DFT results

[PBEsol on HSE06 geometries] monoclinic hafnium oxide (P21/c), Sr_{Hf}-Nb_{Hf} complex, charge -2, spin 1/2, about C1 symmetry, nucleus: Hf with 7 O at 2.07 to 2.26 Å, 3.43 Å from the atom with the most spin (remark: hardly checked against measurements for such a metal; the isotropic part lacks core polarization): A_iso(¹⁷⁷Hf) = 7.94 MHz, ¹⁷⁷Hf dipolar HFC A_dip (A∥ = A_iso + 2A_dip) = 0.35 MHz